crystal  symmetry  system  method  remark  lowest optical phonon at the zone centre (negative if imaginary) [cm⁻¹]
Fe3Rh  Pm-3m  -  r2SCAN  not the ground state  151.0
ordered Si0.5Ge0.5  R-3m  ε_biax = +3% in the (11-20) plane  PBEsol  -  56.39
LiAuSb2  C2/m  -  PBEsol  doubtful: it relaxed to a cell whose proportions differ from the given one's by over 8%  67.37
InGa4P2As3  R3m  ε_biax = -1.2% in the (0001) plane  r2SCAN  -  43.33